Calculated properties

| Crystal | Symmetry | Case | Functional | Remark | Result |
|---|---|---|---|---|---|
| Ag2Al | P-62m | neutral Al vacancy (site 1 of 2), 27-atom cell | HSE06 hybrid DFT | doubtful | average DOS within approximately ±0.4 eV of the Fermi level 0.171 states/eV per atom |
| Pt2GeSi | P21/m | neutral Si-on-Pt antisite (site 2 of 2), 32-atom cell | DFT (PBEsol) | - | average DOS within approximately ±0.4 eV of the Fermi level 0.287 states/eV per atom |
| cubic NiGe₂ (nickel digermanide) | No. 225 | neutral Ge antisite on the Ni site (Ge_Ni), 24 atoms/cell | DFT (PBEsol) | - | average DOS within approximately ±0.4 eV of the Fermi level 0.390 states/eV per atom |
| cubic GaNb₆Pd | No. 200 | - | r2SCAN meta-GGA | - | average DOS within approximately ±0.4 eV of the Fermi level 1.181 states/eV per atom |
| tetragonal MgPt₂SrZn | No. 119 | neutral Zn antisite on the Mg site (Zn_Mg), 25 atoms/cell | r2SCAN meta-GGA | - | average DOS within approximately ±0.4 eV of the Fermi level 0.332 states/eV per atom |
| orthorhombic Fe₃Pd₁₃ | No. 38 | Pd-site Ag (Ag_Pd) (site 3 of 7), site fraction 1/26 | HSEsol | - | average DOS within approximately ±0.4 eV of the Fermi level 0.425 states/eV per atom; spin polarization near EF -47.82 %; largest atomic spin magnetic moment 3.823 μ_B |
| tetragonal Rh₂SnY | No. 123 | neutral Rh antisite on the Y site (Rh_Y), 32 atoms/cell | SG4 | - | average DOS within approximately ±0.4 eV of the Fermi level 0.591 states/eV per atom |
| Rh4Co | I4/m | - | DFT (PBEsol) | - | average DOS within approximately ±0.4 eV of the Fermi level 1.406 states/eV per atom; spin polarization near EF -1.83 %; largest atomic spin magnetic moment 1.577 μ_B |
| hexagonal HfScZr₆ | No. 187 | - | r²SCAN+SOC | - | average DOS within approximately ±0.4 eV of the Fermi level 0.854 states/eV per atom |
| CoPt2Ni | Pmm2 | neutral Pt vacancy (next to 4 Co, 2 Ni and 6 Pt), 32-atom cell | r²SCAN+rVV10 | - | average DOS within approximately ±0.4 eV of the Fermi level 0.942 states/eV per atom; spin polarization near EF -61.79 %; net spin magnetic moment per cell 28.77 μ_B; largest atomic spin magnetic moment 2.231 μ_B |
| rhombohedral CoO₂Pt | No. 166 | Pt-site Al (Al_Pt), site fraction 1/7 | DFT (PBEsol) | doubtful | average DOS within approximately ±0.4 eV of the Fermi level 0.282 states/eV per atom |
| tetragonal Nb₁₄SnTa | No. 123 | neutral Nb-site vacancy (V_Nb) (site 4 of 5), 32 atoms/cell | TM | - | average DOS within approximately ±0.4 eV of the Fermi level 1.094 states/eV per atom |